{"compound": "Si", "space_group": "Fd-3m", "system": "Mo on Si's site at the Frank partial of interstitial type, Burgers vector 1/3⟨111⟩, line along ⟨110⟩, fault plane (111), core structure: 5/7 ring, with every atom fourfold, one defect per 15.4 Å of line", "method": "r²SCAN", "d_min(Mo–X) in bulk, X = any neighboring atom, charge state 0 [Å]": 2.45, "Löwdin charge of Mo in the bulk, charge state 0 [e]": 0.42, "Hirshfeld-projected atomic moment of molybdenum in the bulk for defect charge 0 [Bohr magnetons]": 1.62, "bulk defect relaxation volume (q = 0) [Å3]": 5.9}